Calculated properties

amorphous SiO2 with 4.1 Si-CH3 per nm², surface O atom (bonded to 2 Si, and to Al of the adsorbate; 2.3 Å below the adsorbate-free surface's top heavy atom) beside intact adsorbed AlMe2(OiPr), coverage 0.69 per nm²
functional: PBEsol ΔSCF on r2SCAN+rVV10 geometries
remark: its lab check passed, but had no case like this; one small patch, and a learned potential made the glass
core-level O 1s binding energy (from the vacuum level of the adsorbate-free surface, calibrated to one measured line): 537.27 eV
core-level O 1s binding-energy shift (relative to the substrate's own line): -0.04 eV